Crystal; Symmetry; System; Functional; Energy relative to the unstrained structure [meV atom⁻¹]; Half-trace of the in-plane stress tensor (compression negative) [GPa]
FeCoB2; P2_1/m; -3% (100) biaxial strain, out-of-plane dimension fixed; PET-OMat-S (machine-learned potential); 31.61; -23.27